First-principles data

Q: What does r2SCAN+U give for monoclinic Bi3WO7 (C2, monoclinic)?
A: The O 2p orbital occupancy per atom is 5.0 and the DOS-weighted average of E − E_VBM over occupied O 2p states is -4.20 eV.

Q: What does r2SCAN give for trigonal Ti3VIn2N2 (P3m1, trigonal)?
A: The In 5p orbital occupancy per atom is 2.3, the In 5p-band center vs. EF (occupied states) is -3.43 eV, the N 2p orbital occupancy per atom is 4.1 and the N 2p-band center vs. EF (occupied states) is -5.77 eV.

Q: What does r2SCAN give for orthorhombic Mo2NiB2?
A: The Mo 4d orbital occupancy per atom is 5.1, the Mo 4d-band center vs. EF (occupied states) is -3.52 eV, the Ni 3d orbital occupancy per atom is 8.7, the Ni 3d-band center vs. EF (occupied states) is -2.89 eV, the B 2p orbital occupancy per atom is 2.6 and the B 2p-band center vs. EF (occupied states) is -4.85 eV.

Task: estimate the r2SCAN result for cubic Gd16Ir4In4O (F-43m, cubic).
Answer: In 5s orbital occupancy per atom 1.1, In 5s-band center vs. EF (occupied states) -5.71 eV, In 5p orbital occupancy per atom 2.3, In 5p-band center vs. EF (occupied states) -2.05 eV, O 2p orbital occupancy per atom 4.9 and O 2p-band center vs. EF (occupied states) -5.52 eV

Task: estimate the r2SCAN result for Sr2Pd3In2 (C2/m).
Answer: Pd 4d orbital occupancy per atom 9.5, Pd 4d-band center vs. EF (occupied states) -2.82 eV, In 5s orbital occupancy per atom 1.4, In 5s-band center vs. EF (occupied states) -5.35 eV, In 5p orbital occupancy per atom 2.2 and In 5p-band center vs. EF (occupied states) -2.30 eV

Task: estimate the r2SCAN result for MnPtAl (P63/mmc).
Answer: Mn 3d orbital occupancy per atom 5.5, Mn 3d-band center vs. EF (occupied states) -3.20 eV, Pt 5d orbital occupancy per atom 9.1, Pt 5d-band center vs. EF (occupied states) -4.08 eV, Al 3p orbital occupancy per atom 2.5 and Al 3p-band center vs. EF (occupied states) -3.96 eV

Q: What does r2SCAN+rVV10 give for Tl3Sc2SbSe6 (C2/m)?
A: The Sb 5p orbital occupancy per atom is 2.4, the Se 4p orbital occupancy per atom is 4.6 and the DOS-weighted average of E − E_VBM over occupied Se 4p states is -2.97 eV.

Task: estimate the r2SCAN result for orthorhombic AuScSnSeS2 (Cmcm, orthorhombic).
Answer: Se 4p orbital occupancy per atom 4.6, DOS-weighted average of E − E_VBM over occupied Se 4p states -3.42 eV, S 3p orbital occupancy per atom 4.8 and DOS-weighted average of E − E_VBM over occupied S 3p states -3.23 eV

Task: estimate the r2SCAN result for orthorhombic Fe6CoIr (Cmmm, orthorhombic).
Answer: Fe 3d orbital occupancy per atom 6.7, Fe 3d-band center vs. EF (occupied states) -2.70 eV, Co 3d orbital occupancy per atom 7.8, Co 3d-band center vs. EF (occupied states) -2.65 eV, Ir 5d orbital occupancy per atom 8.1 and Ir 5d-band center vs. EF (occupied states) -3.47 eV

Task: estimate the r2SCAN+rVV10 result for trigonal Cs3KNa2Bi2 (P3m1, trigonal).
Answer: Bi 6p orbital occupancy per atom 4.7 and DOS-weighted average of E − E_VBM over occupied Bi 6p states -0.42 eV

Task: estimate the r2SCAN+rVV10 result for rhombohedral Li2TlSbBr6 (R-3, rhombohedral).
Answer: Tl 6s orbital occupancy per atom 2.0, DOS-weighted average of E − E_VBM over occupied Tl 6s states -4.13 eV, Tl 6p orbital occupancy per atom 0.8, Sb 5s orbital occupancy per atom 2.0, DOS-weighted average of E − E_VBM over occupied Sb 5s states -7.89 eV and Sb 5p orbital occupancy per atom 2.1

Task: estimate the r2SCAN result for orthorhombic Ag14AlSi (Amm2, orthorhombic).
Answer: Ag 4d orbital occupancy per atom 9.9, Ag 4d-band center vs. EF (occupied states) -4.91 eV, Al 3p orbital occupancy per atom 2.6, Al 3p-band center vs. EF (occupied states) -3.76 eV, Si 3p orbital occupancy per atom 3.1 and Si 3p-band center vs. EF (occupied states) -3.63 eV

Task: estimate the r2SCAN+U result for NiSc2TiO6 (R3).
Answer: Ni 3d orbital occupancy per atom 8.2, DOS-weighted average of E − E_VBM over occupied Ni 3d states -2.35 eV, Sc 3d orbital occupancy per atom 1.2, DOS-weighted average of E − E_VBM over occupied Sc 3d states -2.79 eV, Ti 3d orbital occupancy per atom 1.9 and DOS-weighted average of E − E_VBM over occupied Ti 3d states -3.12 eV

Task: estimate the r2SCAN+rVV10 result for LaSe3 (Cmcm).
Answer: La 5d orbital occupancy per atom 2.0, La 4f orbital occupancy per atom 0.2, La 4f-band center vs. EF (occupied states) -1.52 eV, Se 4p orbital occupancy per atom 4.3 and Se 4p-band center vs. EF (occupied states) -2.44 eV

Q: What does r2SCAN give for La3Cu4In2 (C2/m)?
A: The La 5d orbital occupancy per atom is 2.2, the La 5d-band center vs. EF (occupied states) is -1.94 eV, the La 4f orbital occupancy per atom is 0.1, the La 4f-band center vs. EF (occupied states) is -1.62 eV, the Cu 3d orbital occupancy per atom is 9.7 and the Cu 3d-band center vs. EF (occupied states) is -3.17 eV.

Task: estimate the r2SCAN result for monoclinic Sc2Zr4N3S3 (C2/c, monoclinic).
Answer: Sc 3d orbital occupancy per atom 1.7, Sc 3d-band center vs. EF (occupied states) -3.68 eV, Zr 4d orbital occupancy per atom 2.7, Zr 4d-band center vs. EF (occupied states) -3.66 eV, N 2p orbital occupancy per atom 4.1 and N 2p-band center vs. EF (occupied states) -5.28 eV